First-principles data

We ran DFT-r2SCAN on monoclinic Cl₂Li₃N₃ (C2/m, #12) and found that its volumetric mass density is 1.97 g/cm³ and its energy relative to competing phases is 36 meV atom⁻¹.
When orthorhombic BaIn₂ (Imma, #74) is calculated with DFT-PBEsol, the volumetric mass density is 6.52 g/cm³ and the density of states at the Fermi level is 0.21 per eV per atom.